DFT results

Within TASK, a Si dangling bond (backed by three C) with added SH near the interface of SiO2 on the polar faces of 4H-SiC (model 3) (0.7 Å deep in 4H-SiC, interface 1, Si-face (0001) 4H-SiC/SiO2) (remark: one site in one model; one charge is only metastable; a lower structure may be missing; the carrier is trapped on other atoms nearby; its depth differs with its charge; the same calculation in HSE06 missed its lab check) is found to have a 0/-1 CTL referenced to the 4H-SiC VBM of 3.17 eV.